Computed values

Formula; Theory; Reacting Si-Br bond length in reactant 1 [angstrom]; Mayer bond order of the first reactant's reacting silicon–bromine bond; First reactant's Hirshfeld charge on silicon [e]; R_H–N (reacting bond in reactant 2) [angstrom]; Mayer bond order of the reacting H-N bond in the second reactant
gas-phase reaction SiBr4 + (CH3)2NNH2 → SiBr3NHN(CH3)2 + HBr; ωB97X-D3(BJ); 2.18; 1.26; 0.25; 1.01; 0.99